Crystal, Symmetry, Functional, Result
NbVW, Cmme, r2SCAN, Fermi-level DOS projected onto Nb 4d orbitals (per eV per Nb atom) 0.75; Fermi-level DOS projected onto V 3d orbitals (per eV per V atom) 1.10; Fermi-level DOS projected onto W 5d orbitals (per eV per W atom) 0.53
Mo2CrGe, P4_2/mmc, r2SCAN, ε2^inter(3 eV) 22; ε2^inter(5 eV) 12
La2Nb2N5, C2/m, r2SCAN, shear modulus 76.3 GPa; elastic modulus (E) 194 GPa; Poisson ratio (ν) 0.27; mass density 6.73 g cm⁻³; hydrostatic bulk modulus 121 GPa; universal anisotropy factor AU 1.3
Gd2Sc2BI5, C2/m, HSE06, calculated VBM–CBM gap 0.29 eV
Na2Ru(OH)6, P-3, HSE06, calculated minimum vertical gap between the valence and conduction bands 2.30 eV
Sc4RhCu2Ag, R-3m, r2SCAN, bulk modulus B0 105 GPa
ReF5, C2/c, r²SCAN+rVV10, net magnetization 0.00 Bohr magnetons per atom
BaCu5In2, Immm, r2SCAN, ε′(633 nm) -16; imaginary relative permittivity (2nk) at 633 nm 13
Ca3Sn13, Amm2, r2SCAN, ρλ along the worst axis 27.2 ×10⁻¹⁶ Ω m²
CsNaCeBr6, P-31c, HSE06, calculated VBM–CBM gap 2.72 eV
Y2Pd3CuSi4, P-4m2, r2SCAN, Fermi-level density of states 0.32 per eV per atom
TeF4, C2/c, HSE06, calculated VBM–CBM gap 5.53 eV